formula, case, theory, remark, result
α-cristobalite SiO2(101) surface with 4.9 single silanol groups per nm², "Hf atom (in C6H18HfN3; bonded to 3 N, and to 2 O of the surface) of the adsorbed product of the step O-Hf(NEtMe)3* + NH3 → O-Hf(NH2)(NEtMe)2* + HNEtMe (earlier: Hf(NEtMe)4 binds at O-H and loses NEtMe as HNEtMe), coverage 0.61 per nm²", r2SCAN ΔSCF on r2SCAN+rVV10 geometries, not checked against measurements; the product may have lower forms; less sure for a transition metal in a compound, Hf 4f7/2 binding energy minus that of Hf coordinated to 4 N in gas-phase TEMAHf 0.91 eV; initial-state part of the Hf 4f7/2 shift (relative to Hf bonded to 4 N in gaseous Hf(NEtMe)4) 1.19 eV; final-state (screening) part of the Hf 4f7/2 shift (relative to Hf bonded to 4 N in gaseous Hf(NEtMe)4) -0.28 eV
"HfO2(-111) (monoclinic, hydroxylated, 2.3 terminal OH nm⁻² + 2.3 bridging OH nm⁻²)", "Hf atom (in C9H17HfN2; bonded to 2 N and 5 C, and to 2 O of the surface) of the adsorbed product of the step O-H* + HfCp(NMe2)3 → O-Hf(C5H5)(NMe2)2* + HNMe2, coverage 0.76 per nm²", PBEsol ΔSCF on r2SCAN+rVV10 geometries, "its lab check passed, but had no case like this; the product may have lower forms; less sure for a transition metal in a compound", Hf 4f7/2 chemical shift referenced to the substrate's own Hf 4f7/2 line -0.22 eV
clean β-Si3N4(0001) surface, "Hf atom (in Cl3Hf; bonded to 3 Cl, and to 3 N of the surface) of the adsorbed product of the step HfCl4 → HfCl3* + Cl*, coverage 0.67 per nm²", PBEsol ΔSCF on r2SCAN+rVV10 geometries, "not checked against measurements; the surface is metastable, as it has a lower form; the product may have lower forms; less sure, as electrons probably drifted into a level that the hole pulls down; less sure for a transition metal in a compound", Hf 4f7/2 chemical shift referenced to the hafnium atom bonded to 4 Cl in the free HfCl4 molecule -1.44 eV
clean W(110) surface, "Hf atom (in C10H9ClHf; bonded to 10 C and Cl, and to 3 W of the surface) of reacted HfCp2Cl2 (split into C10H9ClHf (on W), H (on W) and Cl (on W)), coverage 0.88 per nm²", PBEsol ΔSCF on r2SCAN+rVV10 geometries, not checked against measurements; other products may be lower; less sure for a transition metal in a compound, "core-level Hf 4f7/2 binding-energy shift (relative to Hf bonded to 2 Cl and 10 C in gaseous HfCp2Cl2, after adding the adsorbate-free surface's work function) -1.72 eV"
clean Ir(111) surface, "Hf atom (bonded to 4 N, and to 2 Ir of the surface) of intact adsorbed Hf(NMe2)4, coverage 0.98 per nm²", PBEsol ΔSCF on r2SCAN+rVV10 geometries, not checked against measurements; less sure for a transition metal in a compound, "core-level Hf 4f7/2 binding-energy shift (relative to Hf bonded to 4 N in gaseous Hf(NMe2)4, after adding the adsorbate-free surface's work function) 0.60 eV"
am-InGaZnO4 with a surface OH concentration of 6.9 per nm², "Hf atom (in C6H18HfN3; bonded to 3 N, and to 2 O of the surface) of the adsorbed product of the step O-H* + Hf(NMe2)4 → O-Hf(NMe2)3* + HNMe2, coverage 0.86 per nm²", HSE06 ΔSCF on r2SCAN+rVV10 geometries, "not checked against measurements; one small patch, and a learned potential made the glass; the surface is metastable, as it has a lower form; the product may have lower forms; less sure for a transition metal in a compound", Hf 4f7/2 BE shift vs. Hf coordinated by 4 N in a free TDMAH molecule 0.10 eV
TiN(111) with a complete NH monolayer at the would-be N positions, "Hf atom (in C6H18HfN3; bonded to 3 N, and to 3 N of the surface) of the adsorbed product of the step N-H* + Hf(NMe2)4 → N-Hf(NMe2)3* + HNMe2, coverage 1.08 per nm²", r2SCAN ΔSCF on r2SCAN+rVV10 geometries, not checked against measurements; an idealized termination; the product may have lower forms; less sure for a transition metal in a compound, "core-level Hf 4f7/2 binding-energy shift (relative to Hf bonded to 4 N in gaseous Hf(NMe2)4, after adding the adsorbate-free surface's work function) -2.12 eV; initial-state part of the Hf 4f7/2 shift (relative to Hf bonded to 4 N in gaseous Hf(NMe2)4, after adding the adsorbate-free surface's work function) -0.37 eV; final-state (screening) part of the Hf 4f7/2 shift (relative to Hf bonded to 4 N in gaseous Hf(NMe2)4, after adding the adsorbate-free surface's work function) -1.75 eV"
clean Ru(0001) surface, "Hf atom (bonded to 4 Br, and to 4 Ru of the surface) of intact adsorbed HfBr4, coverage 0.99 per nm²", RPBE ΔSCF on r2SCAN+rVV10 geometries, not checked against measurements; less sure for a transition metal in a compound, Hf 4f7/2 BE shift from Hf with 4 bonded Br neighbors in HfBr4 vapor (WF of the adsorbate-free surface added) -3.42 eV
clean β-Ga2O3(010) surface, "Hf atom (in Cl3Hf; bonded to 3 Cl, and to 2 O of the surface) of the adsorbed product of the step HfCl4 → HfCl3* + Cl*, coverage 0.73 per nm²", r2SCAN ΔSCF on r2SCAN+rVV10 geometries, "not checked against measurements; the surface is metastable, as it has a lower form; the product may have lower forms; less sure for a transition metal in a compound", "Hf 4f7/2 chemical shift referenced to the hafnium atom bonded to 4 Cl in the free HfCl4 molecule -1.28 eV; ΔBE_initial(Hf 4f7/2) vs. Hf bonded to 4 Cl in HfCl4(g) -0.22 eV; Hf 4f7/2 core-level shift minus its initial-state part, relative to Hf bonded to 4 Cl in gas-phase HfCl4 -1.06 eV"
bare monoclinic ZrO2(-111), "Hf atom (bonded to 4 N, and to 2 O of the surface) of intact adsorbed Hf(NMe2)4, coverage 0.75 per nm²", r2SCAN ΔSCF on r2SCAN+rVV10 geometries, not checked against measurements; less sure for a transition metal in a compound, Hf 4f7/2 BE shift vs. Hf coordinated by 4 N in a free TDMAH molecule 0.24 eV; initial-state part of the Hf 4f7/2 shift (relative to Hf bonded to 4 N in gaseous Hf(NMe2)4) 1.18 eV; final-state (screening) part of the Hf 4f7/2 shift (relative to Hf bonded to 4 N in gaseous Hf(NMe2)4) -0.94 eV